{"compound": "Hf₄AuZnC₂", "space_group": "P6̄m2", "method": "DFT (r2SCAN)", "cell parameter a [angstrom]": 3.271, "c-axis length [angstrom]": 14.10, "calculated density [g/cm3]": 12.71, "⟨dNN⟩ [angstrom]": 2.440, "minimum interatomic distance [angstrom]": 2.266}
{"compound": "Ru₂B₃", "space_group": "P6₃/mmc", "system": "palladium substituting for ruthenium, 6.25% Pd-doped", "method": "DFT (r2SCAN)", "cell parameter a [angstrom]": 2.923, "c-axis length [angstrom]": 12.73, "average distance from the dopant site to its 7 nearest neighbors [angstrom]": 2.230, "change in cell volume per atom [%]": 0.726}